First-principles data

| crystal | space group | theory | remark | result |
|---|---|---|---|---|
| monoclinic Tm₂DyTl₃Se₆ | C2/m | HSE06 | 4f levels left out | calculated E_g^dir 2.12 eV; calculated band gap with SOC 1.49 eV; calculated SOC-corrected minimum direct gap 1.88 eV |
| monoclinic C₁₂H₆N₄ | C2/c | r2SCAN+rVV10 | - | formation enthalpy 0.22 eV/atom |
| orthorhombic Au₆TiY | Pmm2 | r2SCAN | - | 44 component of the elastic stiffness tensor in Voigt notation 53.2 GPa; 55 component of the elastic stiffness tensor in Voigt notation 34.0 GPa; 66 component of the elastic stiffness tensor in Voigt notation 34.9 GPa |
| orthorhombic LaBa₂O₃ | Immm | r2SCAN | - | 44 component of the elastic stiffness tensor in Voigt notation 39.3 GPa; 55 component of the elastic stiffness tensor in Voigt notation 50.6 GPa; 66 component of the elastic stiffness tensor in Voigt notation 41.4 GPa |
| trigonal PaPb₂Cs₃O₆ | P3̄m1 | r2SCAN | - | m*_DOS (electrons) 5.0 m0; electron effective density of states (Nc) at 300 K 2.8e+20 per cm³; E_CB2 − E_CB1 0.33 eV; effective mass of a hole (m*_h) 2.0 m0; hole density-of-states effective mass 6.2 m0; N_v at 300 K 3.9e+20 per cm³ |
| orthorhombic PdTiSi | Pnma | r2SCAN | - | maximum ρλ over the transport axes 123 ×10⁻¹⁶ Ω m² |
| orthorhombic Ga₂CoLa | Cmmm | r2SCAN | - | ⟨V_Bader⟩(La) 22.6 Å³; ⟨V_Bader⟩(Co) 16.0 Å³; ⟨V_Bader⟩(Ga) 20.6 Å³ |
| Na3LiP2O7 | C2221 | r2SCAN | - | splitting of the top two valence bands 0.00 eV |